Simulation summary

Crystal	Case	Functional	Remark	Result
baddeleyite-type HfO$_2$	Co$_{Hf}$ defect, spin magnetic moments of 4 and 3 μB in charge states -1 and -2, respectively	DFT-r2SCAN	the host also self-traps holes; from an extrapolated curve; such barriers missed their lab check, and real ones can be far lower	E$_b$,p (classical, CC diagram, q = -2 before capture) 0.33 eV
β-Si$_3$N$_4$	B$_{Si}$-H$_{i}$ complex, net magnetization 0 μB (q = 0), 1 μB (q = -1), metastable geometry for q = 0	HISS	a lower electronic state was found; one charge is never the lowest (negative U); the carrier changes its orbital on the way; one vibration describes it poorly; such barriers missed their lab check, and real ones can be far lower	E$_b$,p (classical, CC diagram, q = -1 before capture) 0.00 eV